First-principles data

threefold-coordinated Si atom (C_3≡Si•) near the interface of SiO2 on polar 4H-SiC faces, 0.8 Å into the 4H-SiC from interface 1, the Si face, (0001), of 4H-SiC against SiO2, total charge 0, reaction: Si• + H2S → Si-SH + H
functional: r²SCAN+rVV10
remark: one path at one site in one model; the end is hardly a minimum; more than one step, with one saddle converged; not checked against measurements
E_TS − E_FS: 0.03 eV

H-Ge(110) surface with each top Ge atom singly terminated, etch step (*Ge)(*GeH)2Ge• + SF4(g) → (*Ge)(*GeH)2GeF + SF3(g) (the dangling bond taking F from SF4), periodic slab with a lateral area of 1.36 nm²
functional: HSE06-D3(BJ)//r²SCAN+rVV10
remark: this method missed its lab check on barriers; its electronic state is in doubt; semilocal DFT tends to lower or remove radicals' barriers
energy barrier for the back reaction from the adsorbed product complex: 1.27 eV

α-cristobalite SiO2(101) with 4.9 single Si-OH groups per nm², etch step (*NH)(*O)2SiF + HF(g) + NH3(g) → (*O)2SiF2···*NH2 + NH3(g) (HF adding across the Si-N back bond, with NH3 as the proton's relay; NH in place of one of the site's O neighbours), lateral cell area of 1.63 nm²
functional: rev-vdW-DF2//r²SCAN+rVV10
remark: r2SCAN+rVV10 missed its lab check on barriers; a higher saddle may lie on the way; the saddle covers only a later part of the step; the saddle covers only part of the step
E_TS − E_intermediate for the reverse step: 0.15 eV